| formula | system | method | remark | adsorption energy E_ads (negative = exothermic) [eV] |
|---|---|---|---|---|
| ZrCl4 adsorbate on non-crystalline InGaZnO4 with an areal density of 6.9 OH groups per nm² | not dissociated, surface concentration 0.86E14 cm-2 | HSE06-D3//r2SCAN+rVV10 | not checked against measurements; one small patch, and a learned potential made the glass; the surface is metastable, as it has a lower form; a bond of the surface opens | -3.13 |